DFT results

crystal & space group & case & method & mean outward shift of the defect site's first shell of neighbours [Å] & largest shift of a host atom [Å] \\
\hline
MgIn₂Ga₉ & P4/mmm & neutral Ga-site vacancy (V(Ga)) (site 1 of 4), 24-atom cell & PBEsol & -0.054 & 0.373 \\